DFT results

La-Cu-Ga compound LaCu2Ga3 (No. 191) by SG4 => density of states N(E) averaged over approximately EF ± 0.2 eV 0.301 states/eV per atom